First-principles data

PtGeSi (space group F-43m) was studied in TM, where its density of states within about 0.2 eV of the Fermi level equals 0.403 states/eV per atom and its mean Fermi velocity equals 8.716 10⁵ m/s. KLaZr2O6 (space group No. 123) was studied in mBEEF, where its hole mass (harmonic mean over directions) equals 1.706 m_e.